Calculated properties

- trigonal Tl2Se [P-3m1]: r2SCAN+rVV10 theoretical E_gap 0.00 eV
- trigonal AgMn2Si2Te6 [P-31c]: r2SCAN modulus of rigidity (G) 17 GPa, E-modulus 44 GPa
- hexagonal Ir [P63/mmc]: r2SCAN ρ 22.43 g/cc, energy relative to competing phases 40 meV/atom, cohesive energy (E_coh) 7.08 eV atom⁻¹, total density of states (TDOS) at EF 0.94 per eV per atom [expt.: Ir (Fm-3m): density = 22.4 g/cm³ (298 K, rounded value), cohesive energy = 6.93 eV per atom (sublimation energy)]
- tetragonal Nb3Ni8Pd [I4/mmm]: r2SCAN ρ 9.50 g/cc, energy relative to competing phases 39 meV/atom, cohesive energy (E_coh) 5.31 eV atom⁻¹, total density of states (TDOS) at EF 0.40 per eV per atom
- Ca3Ag8PbV16O48 [P422]: r2SCANh theoretical E_gap 2.98 eV
- TiNi2Pt [Cmcm], (010) surface, no spin: r2SCAN surface energy σ 2.41 J m-2
- Ca3SnTe4 [I4/mmm]: HSE06 with spin-orbit coupling theoretical E_gap 0.98 eV
- triclinic Cd5Zn7Se8S4 [P1]: HSE06 theoretical E_gap 2.22 eV